rubidium lithium silver bromide (RbLiAg2Br4) (I222), neutral silver vacancy, 32-atom supercell, elemental reference states
functional: HSE
remark: doubtful: it includes the strain energy of another functional's geometry
E_f: 1.42 eV